Computed values

LiBaPuBr6 (P-31c) | r2SCAN+U | average Bader charge of Li: 0.92 e | average Bader charge of Ba: 1.61 e | average Bader charge of Pu: 1.97 e | average Bader charge of Br: -0.75 e
Ba2Rh2Ga (R-3m) | r2SCAN+rVV10 | average Bader charge of Ba: 0.81 e | average Bader charge of Rh: -0.86 e | average Bader charge of Ga: 0.10 e
C9H6Cl3NO (P2_1/c) | r2SCAN+rVV10 | average Bader charge of C: 0.29 e | average Bader charge of H: 0.10 e | average Bader charge of O: -1.21 e | average Bader charge of N: -1.33 e | average Bader charge of Cl: -0.23 e
Bi4(P2Se6)3 (P-1) | r2SCAN+rVV10 | average Bader charge of Bi: 1.19 e | average Bader charge of P: 0.40 e | average Bader charge of Se: -0.40 e